| formula | space group | system | theory | remark | result |
|---|---|---|---|---|---|
| rhombohedral CdInPS | R3m, #160 | - | r²SCAN | - | formation energy per atom -0.57 eV per atom |
| CS14 | R-3m | at 3 GPa | r²SCAN+D3(BJ) | without LO-TO splitting | highest Γ-point phonon frequency 1552 cm⁻¹ |